Computed values

With r²SCAN+rVV10, we obtain for bis(cyclopentadienyl)nickel adsorbed on model SiOCH: methylated a-SiO2, 2.8 Si-CH3 nm⁻², 1.4 OH nm⁻² (surface cell area 1.45 nm²) (remark: one patch of a glass that a learned potential made; the slab may have a lower form) a shortest distance from the molecule's Ni to the surface's H of 2.75 Å and a Bader charge of the adsorbate of 0.03 e.
With transition-state theory on ωB97M-V//r²SCAN+rVV10, we obtain for trichloro(cyclopentadienyl)hafnium adsorbed on a full inhibitor layer of acetic acid (bound by AcOH + OH* → C2H3O2* + H2O; 6.7 per nm²), less one molecule per cell, on amorphous HfO2 film surface with an areal OH density of 6.7/nm² (10 Pa gas pressure, 1.19 nm² cell) (remark: not checked against measurements; one patch of a glass that a learned potential made; with estimated vibrations) a log10(θ) at adsorption-desorption equilibrium for the intact molecule, 250 °C, reactions ignored of -1.8.
Calculations on the reaction AlHMe2 → AlHMe* + Me* (AlHMe2 = hydridodimethylaluminium) at a full inhibitor layer of butanethiol (bound by BuSH → C4H9S* + ½ H2; 6.1 per nm²) on bare Cu(111) (1.48 nm² cell, gas at 10 Pa) with transition-state theory on optB88-vdW//r²SCAN+rVV10 (remark: not checked against measurements; from a constrained structure, not a true saddle; the inhibitors move aside, over an unknown barrier; the product can fall back, so it assumes a further step that takes 1 s; the top may be a constrained point on the way into the layer; with estimated vibrations) yield a log10 of the net turnover frequency in s⁻¹ at 150 °C, neglecting competing reactions of -21.4, a log10 of the net turnover frequency in s⁻¹ at 250 °C, neglecting competing reactions of -19.6 and a log10 of the net turnover frequency in s⁻¹ at 350 °C, neglecting competing reactions of -18.4.
Calculations on a full inhibitor layer of (dimethylamino)dimethyl(3,3,3-trifluoropropyl)silane (bound by SiMe2(C2H4CF3)(NMe2) → SiC7H15NF3* + ½ H2) on bare TiN(100) (1.78 nm² cell, 1.7 molecules per nm²) with rev-vdW-DF2//r²SCAN+rVV10 (remark: r2SCAN+rVV10 missed its lab check on layers' densities and losses; this layer may not form) yield an average reaction energy per molecule of -0.75 eV.
Calculations on the reaction [C4H9Si]H* + Hf(NMe2)4 → [C4H9Si]Hf(NMe2)3* + HNMe2 (Hf(NMe2)4 = tetrakis(dimethylamido)hafnium) at a full inhibitor layer of butylsilane (bound by SiH3(nBu) → SiC4H10* + H2; 6.3 per nm²) on bare Ru(0001) slab (10 Pa gas pressure, 1.57 nm² cell) with transition-state theory on rev-vdW-DF2//r²SCAN+rVV10 (remark: not checked against measurements; from a constrained structure, not a true saddle; the final products' energy is unknown; the reference layer relaxed to a lower form; with estimated vibrations) yield a log10 of the net turnover frequency in s⁻¹ at 150 °C, neglecting competing reactions of -136.9, a log10 of the net turnover frequency in s⁻¹ at 250 °C, neglecting competing reactions of -112.0 and a log10 of the net turnover frequency in s⁻¹ at 350 °C, neglecting competing reactions of -95.1.
With r²SCAN+rVV10, we obtain for the reaction ZrCp(NMe2)3 → C11H22N3Zr* + H* (by C-H scission; ZrCp(NMe2)3 = (cyclopentadienyl)tris(dimethylamido)zirconium) at a full inhibitor layer of aniline (bound by aniline → C6H6N* + ½ H2; 2.7 per nm²), less one molecule per cell, on bare W(110) slab (surface cell area 1.48 nm²) (remark: not checked against measurements) an E_TS − E(separated reactants) of -0.96 eV, an activation energy from the adsorbed state of 0.81 eV, a transition-state destabilization by the inhibitor (positive if raised), inhibited minus uninhibited surface at their respective best sites of 2.56 eV and an adsorbed-product state energy with respect to the isolated reactants of -1.92 eV.